Computed values

formula & space group & theory & result \\
\hline
rhombohedral Al2Pt4TiTh & R-3m & r2SCAN meta-GGA & electron occupation of the 5d subshell per platinum atom 8.9; platinum 5d band centre (filled states only, Fermi level at zero) -4.27 eV; electron occupation of the 3p subshell per aluminum atom 2.3; aluminum 3p band centre (filled states only, Fermi level at zero) -4.09 eV \\
LaYPd6 & P4/mmm & r2SCAN meta-GGA & L* value 76; CIE a* 0.00; CIELAB b* (+ yellow, − blue) -4; colour coordinate C* (CIELAB) 4 \\
monoclinic Ga2PdLa2 & C2/m & r2SCAN meta-GGA & bare intraband plasma frequency ħω_p 2.24 eV; minimum unscreened ħω_p over polarizations 1.98 eV; lowest volume plasmon energy Ep 12.31 eV; solar absorptance of an opaque sample 42 %; daylight transmittance of a 10 nm film 19 %; width of the hyperbolic region 0.00 eV \\
orthorhombic Mo3W2V & Cmmm & r2SCAN meta-GGA & real part of the dielectric constant at a wavelength of 633 nm -0.94; ε″(633 nm) 27 \\